Computed values

Compound & Space group & System & Theory & Remark & (+/0) defect level above the top of the valence band [eV] & dε(+1/0)/dP, referenced to the VBM [meV/GPa] & d(E$_{C}$ − E$_{T}$)/dp, +1/0 level [meV/GPa] \\
\hline
α-Al2O3 & R-3c & N on O's site next to Y on Al's site, in its lowest form at each charge & r2SCAN & its two charges lie on unlike sites or axes; not checked against measurements & 0.84 & -2 & 51 \\
m-hafnia & - & F$_{O}$-Lu$_{Hf}$ pair, most stable geometry for each charge state & DD-r²SCAN & not checked against measurements & 0.70 & 4 & 4 \\